According to DD-PBE0 on r²SCAN+rVV10 geometries, Mg-doped anatase TiO$_2$ with 1 Mg substituting for Ti and 1 oxygen vacancy per 12 formula units (lowest arrangement found, stress-free, space group P1) (remark: not checked against measurements) has a theoretical bandgap of 4.15 eV.
According to r²SCAN, hexagonal SiC (P6$_3$mc) (4H polytype, in shear on (10-10) along [0001], other stresses relaxed) (remark: this method missed its lab check) has a ratio of ideal shear strength to shear modulus of 0.219.
At the r²SCAN+rVV10 level, a Si atom (bonded to 3 C and Cl) of intact adsorbed SiMe3Cl on amorphous Al$_2$O$_3$ bearing 7.2 fluorine atoms per square nanometer (coverage 0.90 per nm²) (remark: one small patch, and a learned potential made the glass; the surface is metastable, as it has a lower form) shows a d$_{min}$(Si–C) of 1.84 angstrom, a length of the longest silicon–carbon bond of 1.86 angstrom, an internuclear distance of the silicon-chlorine bond of 2.18 angstrom and a perpendicular height above the outermost heavy atom of the adsorbate-free substrate of 1.7 angstrom.
According to HSE06 + Boltzmann transport with a constant mean free path, hexagonal AlZr$_5$Sb$_3$ (P6$_3$/mcm) (r2SCAN structure) (remark: the same calculation in r2SCAN missed its lab check) has an ordinary R$_H$ (B ∥ a, B → 0, 295 K) of 6.22 ×10⁻¹⁰ m³/C, a 295 K low-field ordinary Hall coefficient (B along c, electrons negative, holes positive) of -10.8 ×10⁻¹⁰ m³/C and an ordinary Hall effect (OHE) coefficient averaged over orientations at 295 K (weak field, negative for electrons) of 0.549 ×10⁻¹⁰ m³/C.
According to ωB97M-V//ωB97X-D3(BJ), gaseous Nb(SH)⁺ (cation of: (sulfanyl)niobium) has a ground-state multiplicity of 4.
According to rev-vdW-DF2//r²SCAN+rVV10, AlMe2(OiPr) adsorbed on hydroxylated rutile SnO2(110), with 4.7 terminal OH and 4.7 bridging OH per nm² (coverage 0.78 per nm², reacted: AlC5H14O (with H from the surface, on O)) (remark: not checked against measurements; depends on the slab's thickness; counts from the monomer, though the vapour can be largely dimers) has a reactive chemisorption energy, gas-phase reference (negative = exothermic) of -1.98 eV.
At the r²SCAN level, an In atom (bonded to 6 O; 3.43 Å from the defect) at an O vacancy holding two H (charge 0; as two H on metals; the missing O was bonded to 1 In, 1 Ga and 2 Zn; nearest metals In at 1.9 Å, Ga at 2.0 Å, Zn at 2.1 Å, Zn at 2.2 Å and Zn at 3.6 Å) in amorphous In-Ga-Zn-O (In:Ga:Zn = 2:1:1) (remark: not checked against measurements; a learned potential made the glass; with the core hole its sign may differ) shows an initial-state In 1s core-level shift (CLS) from the mean In binding energy in the defect-free film of -0.67 eV and a ΔE$_B$(In 1s, initial state) with respect to the same site in the defect-free cell of 0.07 eV.
At the B2GP-PLYP-D3(BJ)//ωB97X-D3(BJ) level, the electron-attachment-induced fragmentation of vapor-phase ZrOI$_2$ into ZrOI⁻ and neutral I (remark: not checked against measurements; includes a large, rough spin-orbit shift) shows a thermodynamic threshold (T = 0 K) of 2.23 eV.